Simulation summary

When GeSiO₄ in No. 14 is calculated with r2SCAN meta-GGA, the energy of formation is -2.3 eV per atom.
When Ta₃Nb₂C₅ in No. 71 is calculated with GGA-PBEsol, the energy of formation is -0.7 eV per atom.
When ZnSnBr₆ in No. 146 is calculated with PET-OMAD-S+D3(BJ) (machine-learned potential), the energy of formation is -1.0 eV per atom.
When Mg2GeZnO4 in P2/m is calculated with revTPSS (remark: doubtful: it includes the strain energy of another functional's geometry), the energy of formation is -1.8 eV per atom.